Relaxed structures from a DFT study of a single Cu adatom on two layers of pseudomorphic Cu on Pt(111)

They can include metastable forms and reference structures, such as a clean host or a free molecule. Learned potentials proposed many of the starting structures, and made any amorphous part.

A clean slab (Cu32Pt48, net moment 8.3 μB), relaxed in r2SCAN+rVV10 with the first 32 atoms held:
80
Lattice="11.1036 0 0 5.5518 9.616 0 0 0 24.6" pbc="T T F"
Pt 1.388 0.801 2
Pt 4.164 0.801 2
Pt 6.94 0.801 2
Pt 9.716 0.801 2
Pt 2.776 3.205 2
Pt 5.552 3.205 2
Pt 8.328 3.205 2
Pt 11.104 3.205 2
Pt 4.164 5.609 2
Pt 6.94 5.609 2
Pt 9.716 5.609 2
Pt 12.492 5.609 2
Pt 5.552 8.013 2
Pt 8.328 8.013 2
Pt 11.104 8.013 2
Pt 13.879 8.013 2
Pt 2.776 1.603 4.267
Pt 5.552 1.603 4.267
Pt 8.328 1.603 4.267
Pt 11.104 1.603 4.267
Pt 4.164 4.007 4.267
Pt 6.94 4.007 4.267
Pt 9.716 4.007 4.267
Pt 12.492 4.007 4.267
Pt 5.552 6.411 4.267
Pt 8.328 6.411 4.267
Pt 11.104 6.411 4.267
Pt 13.879 6.411 4.267
Pt 6.94 8.815 4.267
Pt 9.716 8.815 4.267
Pt 12.492 8.815 4.267
Pt 15.267 8.815 4.267
Pt 0 0 6.57
Pt 2.776 0 6.57
Pt 5.552 0 6.57
Pt 8.328 0 6.57
Pt 1.388 2.404 6.57
Pt 4.164 2.404 6.57
Pt 6.94 2.404 6.57
Pt 9.716 2.404 6.57
Pt 2.776 4.808 6.57
Pt 5.552 4.808 6.57
Pt 8.328 4.808 6.57
Pt 11.104 4.808 6.57
Pt 4.164 7.212 6.57
Pt 6.94 7.212 6.57
Pt 9.716 7.212 6.57
Pt 12.492 7.212 6.57
Cu 1.388 0.801 8.633
Cu 4.164 0.801 8.633
Cu 6.94 0.801 8.633
Cu 9.716 0.801 8.633
Cu 2.776 3.205 8.633
Cu 5.552 3.205 8.633
Cu 8.328 3.205 8.633
Cu 11.104 3.205 8.633
Cu 4.164 5.609 8.633
Cu 6.94 5.609 8.633
Cu 9.716 5.609 8.633
Cu 12.492 5.609 8.633
Cu 5.552 8.013 8.633
Cu 8.328 8.013 8.633
Cu 11.104 8.013 8.633
Cu 13.879 8.013 8.633
Cu 2.776 1.603 10.484
Cu 5.552 1.603 10.484
Cu 8.328 1.603 10.484
Cu 11.104 1.603 10.484
Cu 4.164 4.007 10.484
Cu 6.94 4.007 10.484
Cu 9.716 4.007 10.484
Cu 12.492 4.007 10.484
Cu 5.552 6.411 10.484
Cu 8.328 6.411 10.484
Cu 11.104 6.411 10.484
Cu 13.879 6.411 10.484
Cu 6.94 8.815 10.484
Cu 9.716 8.815 10.484
Cu 12.492 8.815 10.484
Cu 15.267 8.815 10.484

A clean slab (Cu32Pt48), relaxed in PBEsol with the first 32 atoms held:
80
Lattice="11.0829 0 0 5.5415 9.5981 0 0 0 24.5542" pbc="T T F"
Pt 1.385 0.8 1.996
Pt 4.156 0.8 1.996
Pt 6.927 0.8 1.996
Pt 9.697 0.8 1.996
Pt 2.771 3.199 1.996
Pt 5.541 3.199 1.996
Pt 8.312 3.199 1.996
Pt 11.083 3.199 1.996
Pt 4.156 5.599 1.996
Pt 6.927 5.599 1.996
Pt 9.697 5.599 1.996
Pt 12.468 5.599 1.996
Pt 5.541 7.998 1.996
Pt 8.312 7.998 1.996
Pt 11.083 7.998 1.996
Pt 13.854 7.998 1.996
Pt 2.771 1.6 4.259
Pt 5.541 1.6 4.259
Pt 8.312 1.6 4.259
Pt 11.083 1.6 4.259
Pt 4.156 3.999 4.259
Pt 6.927 3.999 4.259
Pt 9.697 3.999 4.259
Pt 12.468 3.999 4.259
Pt 5.541 6.399 4.259
Pt 8.312 6.399 4.259
Pt 11.083 6.399 4.259
Pt 13.854 6.399 4.259
Pt 6.927 8.798 4.259
Pt 9.698 8.798 4.259
Pt 12.468 8.798 4.259
Pt 15.239 8.798 4.259
Pt 0 0 6.549
Pt 2.771 0 6.549
Pt 5.541 0 6.549
Pt 8.312 0 6.549
Pt 1.385 2.4 6.549
Pt 4.156 2.4 6.549
Pt 6.927 2.4 6.549
Pt 9.697 2.4 6.549
Pt 2.771 4.799 6.549
Pt 5.541 4.799 6.549
Pt 8.312 4.799 6.549
Pt 11.083 4.799 6.549
Pt 4.156 7.199 6.549
Pt 6.927 7.199 6.549
Pt 9.697 7.199 6.549
Pt 12.468 7.199 6.549
Cu 1.385 0.8 8.613
Cu 4.156 0.8 8.613
Cu 6.927 0.8 8.613
Cu 9.697 0.8 8.613
Cu 2.771 3.199 8.613
Cu 5.541 3.199 8.613
Cu 8.312 3.199 8.613
Cu 11.083 3.199 8.613
Cu 4.156 5.599 8.613
Cu 6.927 5.599 8.613
Cu 9.697 5.599 8.613
Cu 12.468 5.599 8.613
Cu 5.541 7.998 8.613
Cu 8.312 7.998 8.613
Cu 11.083 7.998 8.613
Cu 13.854 7.998 8.613
Cu 2.771 1.6 10.467
Cu 5.541 1.6 10.467
Cu 8.312 1.6 10.467
Cu 11.083 1.6 10.467
Cu 4.156 3.999 10.467
Cu 6.927 3.999 10.467
Cu 9.697 3.999 10.467
Cu 12.468 3.999 10.467
Cu 5.541 6.399 10.467
Cu 8.312 6.399 10.467
Cu 11.083 6.399 10.467
Cu 13.854 6.399 10.467
Cu 6.927 8.798 10.467
Cu 9.698 8.798 10.467
Cu 12.468 8.798 10.467
Cu 15.239 8.798 10.467

A clean slab (Cu32Pt48), relaxed in RPBE with the first 32 atoms held:
80
Lattice="11.2939 0 0 5.6469 9.7808 0 0 0 25.0216" pbc="T T F"
Pt 1.412 0.815 2.034
Pt 4.235 0.815 2.034
Pt 7.059 0.815 2.034
Pt 9.882 0.815 2.034
Pt 2.823 3.26 2.034
Pt 5.647 3.26 2.034
Pt 8.47 3.26 2.034
Pt 11.294 3.26 2.034
Pt 4.235 5.705 2.034
Pt 7.059 5.705 2.034
Pt 9.882 5.705 2.034
Pt 12.706 5.705 2.034
Pt 5.647 8.151 2.034
Pt 8.47 8.151 2.034
Pt 11.294 8.151 2.034
Pt 14.117 8.151 2.034
Pt 2.823 1.63 4.34
Pt 5.647 1.63 4.34
Pt 8.47 1.63 4.34
Pt 11.294 1.63 4.34
Pt 4.235 4.075 4.34
Pt 7.059 4.075 4.34
Pt 9.882 4.075 4.34
Pt 12.706 4.075 4.34
Pt 5.647 6.521 4.34
Pt 8.47 6.521 4.34
Pt 11.294 6.521 4.34
Pt 14.117 6.521 4.34
Pt 7.059 8.966 4.34
Pt 9.882 8.966 4.34
Pt 12.706 8.966 4.34
Pt 15.529 8.966 4.34
Pt 0 0 6.68
Pt 2.823 0 6.68
Pt 5.647 0 6.68
Pt 8.47 0 6.68
Pt 1.412 2.445 6.68
Pt 4.235 2.445 6.68
Pt 7.059 2.445 6.68
Pt 9.882 2.445 6.68
Pt 2.823 4.89 6.68
Pt 5.647 4.89 6.68
Pt 8.47 4.89 6.68
Pt 11.294 4.89 6.68
Pt 4.235 7.336 6.68
Pt 7.059 7.336 6.68
Pt 9.882 7.336 6.68
Pt 12.706 7.336 6.68
Cu 1.412 0.815 8.798
Cu 4.235 0.815 8.798
Cu 7.059 0.815 8.798
Cu 9.882 0.815 8.798
Cu 2.823 3.26 8.798
Cu 5.647 3.26 8.798
Cu 8.47 3.26 8.798
Cu 11.294 3.26 8.798
Cu 4.235 5.705 8.798
Cu 7.059 5.705 8.798
Cu 9.882 5.705 8.798
Cu 12.706 5.705 8.798
Cu 5.647 8.151 8.798
Cu 8.47 8.151 8.798
Cu 11.294 8.151 8.798
Cu 14.117 8.151 8.798
Cu 2.823 1.63 10.738
Cu 5.647 1.63 10.738
Cu 8.47 1.63 10.738
Cu 11.294 1.63 10.738
Cu 4.235 4.075 10.738
Cu 7.059 4.075 10.738
Cu 9.882 4.075 10.738
Cu 12.706 4.075 10.738
Cu 5.647 6.521 10.738
Cu 8.47 6.521 10.738
Cu 11.294 6.521 10.738
Cu 14.117 6.521 10.738
Cu 7.059 8.966 10.738
Cu 9.882 8.966 10.738
Cu 12.706 8.966 10.738
Cu 15.529 8.966 10.738
